DFT results

hafnium zirconium nitride (HfZrN2) (No. 166), neutral C interstitial (C(i)), 28-atom supercell, referenced to the pure elements
functional: r²SCAN
E_form: 4.08 eV

HfBaCCl (No. 160), neutral C vacancy (V(C)), 28-atom supercell, referenced to the pure elements
functional: MACE-MPA-0 (machine-learned potential)
E_form: 2.20 eV

NbAlCSi (No. 160), neutral Si on the Al site (Si(Al)), 28-atom supercell, referenced to the pure elements
functional: PBEsol
E_form: 0.37 eV

MoVS4 (P-6m2), neutral V vacancy, 24-atom cell, from the pure elements
functional: PET-OMat-S (machine-learned potential)
remark: doubtful: it includes the strain energy of another functional's geometry
E_form: 5.28 eV

magnesium zinc oxide (MgZn5O6) (No. 146), neutral O vacancy (V(O)) (site 3 of 4), 24-atom supercell, referenced to the pure elements
functional: PBEsol
E_form: 4.38 eV

In3PAsSb (No. 156), neutral P on the As site (P(As)), 24-atom supercell, referenced to the pure elements
functional: PBEsol
remark: doubtful
E_form: 0.06 eV

Ge3Si3N8 (P-6), neutral Si-on-Ge antisite, 28-atom cell, from the pure elements
functional: PBE
remark: doubtful: it includes the strain energy of another functional's geometry
E_form: -2.59 eV

divanadium hydride (V2H) (No. 141), neutral O interstitial (O(i)), supercell of 24 atoms, under vanadium-rich conditions
functional: r²SCAN
remark: doubtful
E_form: -2.97 eV

α-LiH2N (I-4), neutral H vacancy (site 1 of 2), 32-atom cell, from the pure elements
functional: r2SCAN+D3(BJ)
remark: doubtful: it includes the strain energy of another functional's geometry
E_form: 2.34 eV

arsenic triselenide (As2Se3) (No. 12), neutral Se vacancy (V(Se)) (site 3 of 3), supercell of 30 atoms, under arsenic-rich conditions
functional: LDA
remark: doubtful: it includes the strain energy of another functional's geometry
E_form: 1.31 eV

GaAl3O6 (R3), neutral Al vacancy (site 3 of 3), 40-atom cell, from the pure elements
functional: PBEsol
remark: doubtful
E_form: 12.23 eV

indium oxide (In2O3) (No. 61), neutral O self-interstitial (O(i)), supercell of 40 atoms, under oxygen-rich conditions
functional: r2SCAN+rVV10
remark: doubtful: it includes the strain energy of another functional's geometry
E_form: 1.63 eV

Au-In-Sn compound Au2In3Sn (No. 160), neutral Au on the Sn site (Au(Sn)), 24-atom supercell, referenced to the pure elements
functional: PBEsol
E_form: 0.36 eV

barium aluminum arsenide (Ba3AlAs3) (No. 64), neutral As vacancy (V(As)) (next to 1 Al), 28-atom supercell, referenced to the pure elements
functional: MACE-MPA-0 (machine-learned potential)
E_form: 2.88 eV

Be10HfZr (P6/mmm), neutral Hf-on-Be antisite (site 2 of 3), 36-atom cell, from the pure elements
functional: r²SCAN
E_form: 4.30 eV

Mo3WS5Se3 (No. 8), neutral S vacancy (V(S)) (site 2 of 5), 24-atom supercell, referenced to the pure elements
functional: MACE-MPA-0 (machine-learned potential)
remark: doubtful: it includes the strain energy of another functional's geometry
E_form: 2.43 eV